Task: estimate the DD-RSH-CAM result for Ga_In in tetragonal AlInP2 in P-4m2.
Answer: distance from the Ga atom to its nearest neighbour, P (charge 0) 2.40 Å and displacement of the Ga atom from the lattice site (charge 0) 0.00 Å